r²SCAN gives Se at the Σ9 (114)[1-10] symmetric tilt grain boundary in bcc Mo (one solute atom per 0.84 nm²) (remark: this method missed its lab check) a lowest segregation energy, referenced to a substitutional site in bulk Mo (negative values favour segregation) of -1.84 eV.